DFT results

crystal; symmetry; system; theory; avg. in-plane stress (+ = tension) [GPa]
O3 Sr2 Zn1; Pnma, orthorhombic; (100) biaxial strain, ε∥ = +2%, ε⊥ = 0; DFT (PBEsol); 3.740
rhombohedral BaBiO3; R-3; +1.5% biaxial strain in the (11-20) plane; r2SCAN meta-GGA; 2.064
Hg1 Se1 Te1 Zn1; P3m1, trigonal; (001) biaxial strain, ε∥ = +3%, ε⊥ = 0; rev-vdW-DF2; 2.489
Cd1 In2 O6 Zn2; R3m, rhombohedral; (11-20) biaxial strain, ε∥ = +3%, ε⊥ = 0; DFT (PBEsol); 7.758
Sb2S2Se; R-3m; -1.5% biaxial strain in the (0001) plane; rVV10; -1.471
Ag1 Rh2 Y3; P4/mmm, tetragonal; (001) biaxial strain, ε∥ = +1.5%, ε⊥ = 0; WC; 3.143
ScAlO3; P21/m; +3% biaxial strain in the (100) plane, other dimensions held; r2SCAN meta-GGA; 10.14
Hf1 Li2 Se5 Sr2; C2/m, monoclinic; (001) in-plane biaxial strain of -0.5%; BEEF-vdW; -0.452